{"formula": "Ga4AlP4As", "sg": "I-4m2", "xc": "GGA-PBEsol", "CBM effective mass [m₀]": 0.36}
{"formula": "AlCu6", "sg": "R-3m", "xc": "r2SCAN+D3(BJ)-ATM", "D(E) averaged from about 0.2 eV below to about 0.2 eV above E_F [states/eV per atom]": 0.296}